Computed values

r2SCAN predicts that Ta2NbRh3 in Pmma has a spectral width of the indefinite-permittivity range of 0.00 eV and a mean ε2 over 800–2500 nm (interband only, no Drude term) of 58.
r2SCAN predicts that Y4C2TeS in P-6m2 has a spectral width of the indefinite-permittivity range of 0.16 eV and a mean ε2 over 800–2500 nm (interband only, no Drude term) of 4.6.
r2SCAN gives La3MgAg4 in P4/mmm a spectral width of the indefinite-permittivity range of 0.00 eV and a mean ε2 over 800–2500 nm (interband only, no Drude term) of 31.
r2SCAN predicts that the Y-Mg-Ni-Sn compound Y$_{2}$MgNi$_{4}$Sn$_{3}$ in P$\bar{4}$m2 has a spectral width of the indefinite-permittivity range of 0.00 eV and a mean ε2 over 800–2500 nm (interband only, no Drude term) of 29.